First-principles data

- Al2As2Se2Si (P-42m): DD-RSH-CAM with spin-orbit coupling calculated bandgap difference (lowest direct − fundamental, DD-RSH-CAM) 0.24 eV
- BaFeNbO6Pb (Aem2): a switching path (energies and Berry phases in r2SCAN+U) intrinsic ferroelectric switching field Esw 2.0 MV/cm